DFT results

r²SCAN with half a core hole run on amorphous GaZnO_x (Ga/Zn = 1/5), O atom (neighbours Ga at 1.82 Å (which has 4 O), Zn at 1.94 Å (4 O), Zn at 1.96 Å (4 O)), defect-free, quenched sample 7, 1 eV broadening, energy scale calibrated to ZnO's measured peak (remark: not checked against measurements; a learned potential made the glass) finished: X-ray absorption cross-section σ at O K-edge peak 1 of 3 = 0.80 Mb, absolute height of the 2nd of 3 peaks in the oxygen K-edge absorption spectrum = 1.25 Mb, σ_abs at the 3rd of 3 O K-edge peaks = 0.45 Mb
r²SCAN with a full core hole run on a-InGaZnO (In:Ga:Zn = 5:1:6), O atom (neighbours Zn at 2.01 Å (which has 5 O), In at 2.13 Å (5 O), In at 2.15 Å (6 O), In at 2.55 Å (5 O)), defect-free, quenched sample 6, 1 eV broadening, energy scale calibrated to ZnO's measured peak (remark: not checked against measurements; a learned potential made the glass) finished: X-ray absorption cross-section σ at O K-edge peak 1 of 3 = 1.26 Mb, absolute height of the 2nd of 3 peaks in the oxygen K-edge absorption spectrum = 0.85 Mb, σ_abs at the 3rd of 3 O K-edge peaks = 0.64 Mb